Simulation summary

Q: What does r2SCAN+rVV10//rev-vdW-DF2 give for the reaction CHCCH(CH)O* → CHCHO* + CHC* on Ir(100) (remark: not checked against measurements)?
A: The reaction energy (each species adsorbed separately) is -0.88 eV.

Q: What does DFT (PBEsol) give for the band of the Si-O stretch of OH bonded to Si (2 modes per cell) at the reacting site before the step O-Ru(C5H5)* + H2O + H2O → O-Ru(OH)* + CpH + H2O (earlier: RuCp2 binds at O-H and loses Cp as CpH) on α-cristobalite SiO2(101) with 4.9 single silanols per nm² (1.6 nm² cell) (remark: such values missed their lab check in r2SCAN+rVV10)?
A: The harmonic wavenumber (intensity-weighted mean) is 900 cm-1.

Task: estimate the r2SCAN ΔSCF on r2SCAN+rVV10 geometries result for an N atom (in a molecule with no bond to the surface; bonded to 2 C and Ta; N-C 1.44 to 1.45 Å, N-Ta 2.04 Å; one of 4 alike) of intact adsorbed Ta(NMe2)5 on H-terminated Si(100)-(2×1) (one H per dimer atom) (coverage 0.85 × 10¹⁴ cm⁻²) (remark: not checked against measurements).
Answer: core-level N 1s binding-energy shift (relative to N bonded to 2 C and Ta in gaseous Ta(NMe2)5, a mean over 4 such atoms) -0.83 eV, initial-state part of the N 1s shift (relative to N bonded to 2 C and Ta in gaseous Ta(NMe2)5, a mean over 4 such atoms) 0.23 eV and final-state (screening) part of the N 1s shift (relative to N bonded to 2 C and Ta in gaseous Ta(NMe2)5, a mean over 4 such atoms) -1.06 eV

Q: What does r2SCAN meta-GGA give for ZnO in P63mc (wurtzite structure, in tension along [10-11], other stresses relaxed)?
A: The stiffness of the softest long-wavelength acoustic wave (at 18.8% tensile strain) is 5.9 GPa.

Task: estimate the rev-vdW-DF2 result for an ordered monolayer of the thiol C6H6S (R-SH → RS* + ½ H2, R = phenyl) on clean RuAl(110) surface (remark: this kind of calculation missed its lab check; r2SCAN+rVV10's magnetism here may be an artefact; at one density or more, a ring has leant over, and binds through its carbons).
Answer: packing density with the lowest energy per molecule (out of 3.19 and 3.99) 3.19 molecules/nm²

Task: estimate the r2SCAN meta-GGA result for an O atom (bonded to 4 In; 3.67 Å from the defect) at an O vacancy (charge 0; the missing O was bonded to 1 In and 2 Zn; nearest metals Zn at 1.2 Å, In at 1.8 Å, Zn at 2.5 Å, Zn at 3.3 Å and Zn at 3.3 Å) in a-In–Ga–Zn–O with cation ratio In:Ga:Zn = 2:1:3 (remark: not checked against measurements; a learned potential made the glass; with the core hole its sign may differ).
Answer: initial-state O 1s binding-energy shift (relative to its element's mean in the defect-free film) -0.09 eV and initial-state O 1s binding-energy shift (relative to the same atom without the defect) 0.15 eV

Q: What does r2SCAN meta-GGA give for a vacancy–Hf defect pair (V_Al–Hf_Al) in theta-aluminum oxide (most favourable atomic arrangement for each defect charge) (remark: not checked against measurements)?
A: The lowest principal value of the elastic dipole (positive if it expands the crystal) (charge -2, Fermi level at the valence band top) is -18.7 eV, the middle principal value of the elastic dipole (positive if it expands the crystal) (charge -2, Fermi level at the valence band top) is 14.8 eV and the highest principal value of the elastic dipole (positive if it expands the crystal) (charge -2, Fermi level at the valence band top) is 19.7 eV.

Task: estimate the ωB97M-V/C-PCM//B3LYP-D4 result for the cleavage of the Zr–O bond by H₃PO₄ in water for the Zr(OH)₃-OZr(OH)₃ cluster model of ZrO₂ (extra explicit waters: 4, etchant: 1 M, path: new group binds to the metal first) (remark: this method missed its lab check; the change with temperature is unreliable; a lower path may exist; the metal has fewer neighbors than in many solids, so may react far more easily than its film; the metal may hold too few waters; ωB97M-V's barriers on metals are below measured ones; forms with a further bridge, which can be much lower, were left out).
Answer: log10 of the Eyring rate per bond in s⁻¹ (80 °C, 1 mol/L of etchant) 0.1 and log10 of the Eyring rate per bond in s⁻¹ (160 °C, 1 mol/L of etchant) 2.4

Task: estimate the RPBE//rev-vdW-DF2 result for the reaction Ni(CO)₄* → Ni(CO)₃* + CO* on the Al/Ni termination of NiAl(110) precovered by CO at 4.3 per nm² (surface cell area 0.94 nm²) (remark: an adsorbed state may be short-lived; it may split as it lands; the reactant is unbound in this method, so this means little).
Answer: activation barrier from the adsorbed reactant 0.01 eV

Task: estimate the r2SCAN ΔSCF on r2SCAN+rVV10 geometries result for a C atom (in a molecule with no bond to the surface; bonded to 3 H and N; one of 6 alike) of intact adsorbed HfCp(NMe2)3 on (0001) surface of ruthenium with every fcc hollow occupied by one hydrogen atom (coverage 0.99 × 10¹⁴ cm⁻²) (remark: its lab check passed, but had no case like this; at best metastable, as a reacted form is lower).
Answer: core-level C 1s binding energy (from the Fermi level, calibrated to one measured line) 284.84 eV

Q: What does binary-encounter-Bethe (BEB) theory on Hartree-Fock orbitals with an ωB97M-V threshold give for gaseous NiF(OH) (name: fluoro(hydroxo)nickel) (remark: not checked against measurements)?
A: The electron-impact ionization rate coefficient (Maxwellian electrons, kT = 2 eV) is 3.5e-17 m³/s, the electron-impact ionization rate coefficient (Maxwellian electrons, kT = 3 eV) is 4.3e-16 m³/s and the electron-impact ionization rate coefficient (Maxwellian electrons, kT = 5 eV) is 3.8e-15 m³/s.

Q: What does LAK on r2SCAN geometries give for an O atom (bonded to 4 In; 2.86 Å from the defect) at interstitial H (charge -1; as a hydroxyl; nearest metals Zn at 2.4 Å, In at 2.6 Å, In at 2.6 Å, In at 2.7 Å and In at 2.9 Å) in amorphous In-Zn oxide (In:Zn = 5:1) (remark: such values missed their lab check; a learned potential made the glass; metals trap two of the electrons, and in HSE06 such forms are almost never as stable as charge +1; includes a lasting rearrangement of the glass)?
A: The quadrupole coupling C_Q of ¹⁷O is -2.30 MHz.

Task: estimate the BEEF-vdW on rev-vdW-DF2 geometries result for an ordered monolayer of the carboxylic acid C8H8O2 (R-COOH → RCOO* + H*, R = benzyl, H* on a surface anion) on unmodified ZrO₂(1̄11) in the monoclinic phase (packing density 4.51 molecules/nm², 2 per supercell) (remark: not checked against measurements).
Answer: reaction energy per molecule (from the uncoated surface and the gas, negative if favourable) -1.72 eV

Task: estimate the r2SCAN meta-GGA result for a N–Ge defect pair (N_O–Ge_Ga) in monoclinic gallium(III) oxide (charge 0, at a 4-fold site of Ga and a 4-fold site of O, Cs symmetry, local vibrational mode: the only one, mainly a stretch of Ge-N) (remark: its lab check passed, but had no case like this).
Answer: isotope shift of the harmonic wavenumber (¹⁵N in place of ¹⁴N at the defect's N) -22.6 cm-1

Task: estimate the PBE0-D3(BJ)/SMD//B3LYP-D4 result for the acid hydrolysis of the Ge-H bond of Ge(SiH₃)₃-H (a cluster model of SiGe) with H₃O⁺ in aqueous solution (3 additional explicit water molecules, 1 M etchant, direct pathway without adduct formation) (remark: this method missed its lab check; the change with temperature is unreliable; ωB97M-V's barriers for Ge and SiGe are far above those from measured etch rates).
Answer: log10 of the Eyring rate per bond in s⁻¹ (80 °C, 1 mol/L of etchant) -10.6 and log10 of the Eyring rate per bond in s⁻¹ (160 °C, 1 mol/L of etchant) -7.7

Q: What does r2SCAN meta-GGA give for a H–N defect pair (Hᵢ–N_P) in cubic indium phosphide in F4̄3m, cubic (charge 0, C3v symmetry, local vibrational mode: the 4th highest of 4) (remark: may lie within the host's longitudinal optical band)?
A: The share of the mode's kinetic energy (on the defect's N) is 0.54, the share of the mode's kinetic energy (on a nearby P, the highest in share of 3 such) is 0.12, the share of the mode's kinetic energy (on a nearby P, the 2nd highest in share of 3 such) is 0.11, the share of the mode's kinetic energy (on a nearby P, the 3rd highest in share of 3 such) is 0.11, the share of the mode's kinetic energy (on the defect's H) is 0.04 and the angle of the motion from a ⟨111⟩ direction (for the defect's N) is 0 degrees.

Q: What does LAK ΔSCF on r2SCAN geometries give for the O atom (of those within 4 Å) whose 1s level changes most at an O vacancy holding one H (charge +1) in amorphous Ga-Zn oxide (Ga:Zn = 1:1) (remark: not checked against measurements; a learned potential made the glass; some sites include a lasting rearrangement of the glass)?
A: The scatter (1σ) of the core-level O 1s binding-energy shift (over 24 sites) is 0.33 eV.

Q: What does DFT (PBEsol) give for the band of the Ga-O stretch of OH bonded to Ga (the higher in wavenumber of 2 such; one mode per cell) at the reacting site before the step O-H* + O-AlMe2* → (O)2AlMe* + CH4 (earlier: AlMe3 monomer binds at O-H and loses Me as CH4) on amorphous InGaZnO₄ with a surface OH density of 6.9 nm⁻² (cell area 1.2 nm²) (remark: not checked against measurements; one small patch, and a learned potential made the glass; rough, from few k-points)?
A: The infrared intensity (per cell, summed over both in-plane directions) is 250 km/mol.

Task: estimate the transition-state theory with Eckart tunneling on ωB97M-V//ωB97X-D3(BJ) result for the gas-phase oxidative addition IrCp + NH3 → IrH(NH2)Cp (remark: this method missed its lab check on rates; in ωB97M-V at 300 °C it's limited by collisions, so only an upper bound; needs a change of spin, so may be far slower; overstated, as the saddle lies below the reactants; may be far slower at low pressure; strong spin-orbit coupling is left out).
Answer: log10 of the rate constant in cm³ molecule⁻¹ s⁻¹ (100 °C, triplet path, high-pressure limit) -9.3, log10 of the rate constant in cm³ molecule⁻¹ s⁻¹ (200 °C, triplet path, high-pressure limit) -9.2, log10 of the rate constant in cm³ molecule⁻¹ s⁻¹ (300 °C, triplet path, high-pressure limit) -9.2 and log10 of the rate constant in cm³ molecule⁻¹ s⁻¹ (400 °C, triplet path, high-pressure limit) -9.2

Task: estimate the r2SCAN molecular dynamics result for a recoiling Te atom in Sb2Te3 (tetradymite structure, bonded to 3 Sb, 140-atom cell at 0 K, at r2SCAN+rVV10's lattice, kicked along [0.68 -1 0.32 0.05], 28° from pointing at a bonded neighbour, on a line that passes 1.2 Å from the Te atom 4.1 Å ahead).
Answer: greatest kinetic energy of any other atom (after a recoil of 6.91 eV) 2.4 eV, greatest kinetic energy of any other atom (after a recoil of 9.95 eV) 3.6 eV, greatest kinetic energy of any other atom (after a recoil of 11.9 eV) 4.3 eV, greatest kinetic energy of any other atom (after a recoil of 14.3 eV) 5.1 eV, greatest kinetic energy of any other atom (after a recoil of 17.2 eV) 6.1 eV and greatest kinetic energy of any other atom (after a recoil of 18.8 eV) 6.7 eV

Task: estimate the rev-vdW-DF2 result for the reaction MoHCp(CO)3* + O* → MoH(CO)3* + cyclo[CH(O)CHCHCHCH]* on Mo(110) precovered with 11.4 O per nm² (surface cell area 1.75 nm²) (remark: this method missed its lab check on clean surfaces' barriers; a bond is so stretched that an adsorbate may be little more than its pieces; it may split as it lands; the layer rearranges into a lower form than its reference; the layer has a lower arrangement that the search missed; the barrier may be far too high, as the path may not begin at the reactant's lowest pose; only an estimate, as no saddle converged).
Answer: activation barrier from the separately adsorbed reactants 3.64 eV

Task: estimate the PBEsol on rescaled r2SCAN geometries result for cleavage along the (101̄4) plane of silicon carbide in P6₃mc, hexagonal (4H polytype, cleaved between atomic layers 0.16 Å apart, giving one Si-terminated and one C-terminated surface) (remark: not checked against measurements; may be of another magnetic state; may depend on the slab's thickness).
Answer: relaxed work of separation (both faces together, in the 1×1 cell) 6.58 J/m² and rigid work of separation (both faces together, unrelaxed) 9.32 J/m²

Q: What does r2SCAN meta-GGA give for an O atom (bonded to 3 In and 1 Zn; 3.17 Å from the defect) at interstitial H (charge -1; as a hydroxyl; nearest metals In at 2.3 Å, Zn at 2.4 Å, In at 2.5 Å, In at 2.7 Å and In at 2.9 Å) in amorphous In-Ga-Zn oxide (In:Ga:Zn = 10:1:1) (remark: such values missed their lab check; a learned potential made the glass; it may ionize in a larger cell; metals trap two of the electrons, and in HSE06 such forms are almost never as stable as charge +1; includes a lasting rearrangement of the glass)?
A: The quadrupole coupling C_Q of ¹⁷O is 3.30 MHz and the field-gradient asymmetry η is 0.78.

Task: estimate the HSE06 on r2SCAN geometries result for a Zn atom (bonded to 4 O; to 5 O without the defect; 2.79 Å from the defect) at an O vacancy (charge +2; the missing O was bonded to 1 In and 2 Zn; nearest metals In at 2.2 Å, Zn at 2.7 Å, Zn at 2.8 Å, Zn at 2.8 Å and Zn at 3.0 Å) in amorphous In-Ga-Zn oxide (In:Ga:Zn = 5:1:6) (remark: such values missed their lab check; a learned potential made the glass; includes a lasting rearrangement of the glass; the sign means little, as η is near 1).
Answer: quadrupole coupling C_Q of ⁶⁷Zn -28.2 MHz